DFT results

At the PBE+D3(BJ) level, a neutral S-on-In antisite in InGa3Se3S (space group P3m1) (32-atom cell) shows a mean outward shift of the defect site's first shell of neighbours of 0.040 Å and a largest shift of a host atom of 0.754 Å.